{"formula": "triclinic As2GeLi2Sn", "sg": "P1, #1", "xc": "HSE06", "calculated E_gap [eV]": 0.00}
{"formula": "monoclinic AuP2", "sg": "P2_1/c, #14", "xc": "PBEsol", "calculated E_gap [eV]": 0.21}
{"formula": "rhombohedral Al4Ge3O14Si", "sg": "R-3m, #166", "xc": "HSE06", "calculated E_gap [eV]": 4.49}
{"formula": "Ag3VTe4", "sg": "P-43m", "case": "+2% biaxial strain in the (110) plane, other dimensions held", "xc": "HISS", "remark": "doubtful: the k-points may have missed a band edge, or a crossing of bands", "calculated E_gap [eV]": 1.54}
{"formula": "orthorhombic CuPtZn2", "sg": "Cmmm, #65", "xc": "HSE06", "calculated E_gap [eV]": 0.00}
{"formula": "rhombohedral potassium niobate", "sg": "R3m, #160", "xc": "DD-RSH-CAM", "calculated E_gap [eV]": 4.68}
{"formula": "cubic Cu7Te", "sg": "Fm-3m, #225", "case": "using the Pd7Te cell parameters", "xc": "HSE12", "calculated E_gap [eV]": 0.00}
{"formula": "trigonal As2CaO6", "sg": "P-31m, #162", "xc": "HSE06", "calculated E_gap [eV]": 5.71}